Calculated properties

Crystal, Space group, Theory, Volume per atom [Å^3/atom]
TaAgAl, P4/nmm, r2SCAN, 17.1
FePb, Cmmm, PBEsol, 19.1
AgAuBr3Cl, Cc, r2SCAN+D3(BJ), 27.0
Cs₃RbN₆I₂, P4, PET-OMat-S (machine-learned potential), 30.7